Computed values

With GGA-PBE, we obtain for CuZrSi (P6_3/mmc) a formation energy of -0.64 eV per atom.

With r²SCAN+U, we obtain for CrLi3F6 (Pna2_1) a formation energy of -3.15 eV per atom.

With r²SCAN+rVV10, we obtain for AuCs2N3 (P4/mbm) a formation energy of -0.27 eV per atom.

Calculations on TlCaF3 (Pm-3m) with HSE06 yield a formation energy of -3.12 eV per atom.

With r²SCAN, we obtain for Zn9Ni7 (P4/mmm) a formation energy of -0.22 eV per atom.

Calculations on Na2SiN2 (Ibam) with r²SCAN yield a formation energy of -0.77 eV per atom.

Calculations on Zn2Cu2Ca3P4 (P-3m1) with r²SCAN yield a formation energy of -0.93 eV per atom.

Calculations on TaMgN2 (P6_3/mmc) with r²SCAN yield a formation energy of -1.30 eV per atom.

Calculations on K3P4N6F4(PF6) (R-3) with r²SCAN yield a formation energy of -2.00 eV per atom.

Calculations on thallium lead iodide (Cmcm) with r²SCAN+rVV10 yield a formation energy of -0.73 eV per atom.

With r²SCAN, we obtain for Hf2V2AlC2N (P63/mmc) a formation energy of -1.00 eV per atom.

With r²SCAN, we obtain for AlGaNa2Si2O8 (P-4) a formation energy of -2.74 eV per atom.

Calculations on YPd2Si2 (I4/mmm) with GGA-PBEsol yield a formation energy of -1.02 eV per atom.

Calculations on Ba3K2RbP3 (Amm2) with r²SCAN+rVV10 yield a formation energy of -0.81 eV per atom.

With r²SCAN, we obtain for PdCs2F5 (P4/mmm) a formation energy of -2.37 eV per atom.

Calculations on PdCa3Sr (P4/mmm) with GGA-PBEsol yield a formation energy of -0.25 eV per atom.

Calculations on SnZr3 (Cmcm) with r²SCAN yield a formation energy of -0.40 eV per atom.

With r²SCAN, we obtain for M′-type samarium tantalate a formation energy of -3.54 eV per atom.

Calculations on NbCoTe2 (Cmce) with GGA-PBE yield a formation energy of -0.38 eV per atom.

With r²SCAN+rVV10, we obtain for BeThC (Cmcm) a formation energy of -0.32 eV per atom.

With r²SCAN, we obtain for Pt3LaB (P4mm) a formation energy of -0.98 eV per atom.

Calculations on KPt2Ge2 (I4/mmm) with GGA-PBE yield a formation energy of -0.44 eV per atom.

Calculations on RbHClF (Ima2) with r²SCAN yield a formation energy of -1.94 eV per atom.

Calculations on 1T-palladium diselenide with GGA-PBEsol yield a formation energy of -0.34 eV per atom.